Calculated properties

Task: estimate the HSE result for Sr_La–Hf_La in A-type La2O3 (charge +1, spin 1/2, about C1 symmetry, nucleus: La with 7 O at 2.34 to 2.80 Å, 2.8 Å from the atom with the most spin) (remark: a lower, rearranged state exists).
Answer: N↑ − N↓ in the atom's Voronoi cell -0.007 electrons, p contribution to the site's PAW-sphere spin magnetisation -0.001 electrons, N_d↑ − N_d↓ in the atom's PAW sphere -0.003 electrons and atomic f spin population ρ_f (PAW sphere) -0.001 electrons

Q: What does HSE give for Cd_Si in 4H-SiC (4H polytype, charge 0, spin 1, on the hexagonal site of Si, about Cs symmetry, nucleus: Si with 4 C at 1.83 to 1.90 Å, 1.83 Å from the atom with the most spin, mean of 2 alike)?
A: The N↑ − N↓ in the atom's Voronoi cell is -0.001 electrons, the atomic s spin population ρ_s (PAW sphere) is -0.003 electrons, the p contribution to the site's PAW-sphere spin magnetisation is -0.006 electrons and the N_d↑ − N_d↓ in the atom's PAW sphere is 0.006 electrons.